First-principles data

r2SCAN predicts that strontium tungsten nitride (Sr₃WN₄) (Pbca) has a density ρ of 5.61 g cm⁻³, an E_hull (compound itself excluded from the hull) of -81 meV per atom and an E_coh of 5.24 eV/atom.